First-principles data

Q: What does HSE06@PBE give for Nb2TaK3O9 (Cmmm)?
A: The theoretical bandgap is 3.6 eV.

Q: What does PBEsol give for ScBN2 (P3m1)?
A: The formation energy is -0.8 eV/atom.